With r2SCAN, we obtain for SrZnGe3 [I4mm] an average volume of strontium atoms by Bader partitioning of 19.4 Å^3, an average volume of zinc atoms by Bader partitioning of 17.2 Å^3 and an average volume of germanium atoms by Bader partitioning of 23.5 Å^3.
Calculations on LaPd3Au2 [P6/mmm] with r2SCAN yield an average volume of lanthanum atoms by Bader partitioning of 21.6 Å^3, an average volume of palladium atoms by Bader partitioning of 18.5 Å^3 and an average volume of gold atoms by Bader partitioning of 19.8 Å^3.
With r2SCAN, we obtain for MgPd5Bi [P4/mmm] an average volume of magnesium atoms by Bader partitioning of 5.4 Å^3, an average volume of palladium atoms by Bader partitioning of 19.0 Å^3 and an average volume of bismuth atoms by Bader partitioning of 21.9 Å^3.
With r2SCAN, we obtain for Y3Au4Zn7 [C2/m] an average volume of yttrium atoms by Bader partitioning of 15.6 Å^3, an average volume of gold atoms by Bader partitioning of 25.9 Å^3 and an average volume of zinc atoms by Bader partitioning of 15.4 Å^3.
Calculations on CaLa3Rh2 [C2/m] with r2SCAN yield an average volume of calcium atoms by Bader partitioning of 19.3 Å^3, an average volume of lanthanum atoms by Bader partitioning of 32.6 Å^3 and an average volume of rhodium atoms by Bader partitioning of 37.1 Å^3.
With r2SCAN, we obtain for BiCoSe2 [R-3m] an average volume of bismuth atoms by Bader partitioning of 32.5 Å^3, an average volume of cobalt atoms by Bader partitioning of 10.2 Å^3 and an average volume of selenium atoms by Bader partitioning of 23.8 Å^3.
Calculations on BaIn2SnBi2 [Pmc2_1] with r2SCAN+rVV10 yield an average volume of barium atoms by Bader partitioning of 29.6 Å^3, an average volume of indium atoms by Bader partitioning of 31.2 Å^3, an average volume of tin atoms by Bader partitioning of 33.6 Å^3 and an average volume of bismuth atoms by Bader partitioning of 37.8 Å^3.
Calculations on BaCaZr2O6 [P4/mmm] with r2SCAN yield an average volume of barium atoms by Bader partitioning of 22.7 Å^3, an average volume of calcium atoms by Bader partitioning of 13.9 Å^3, an average volume of zirconium atoms by Bader partitioning of 9.6 Å^3 and an average volume of oxygen atoms by Bader partitioning of 14.6 Å^3.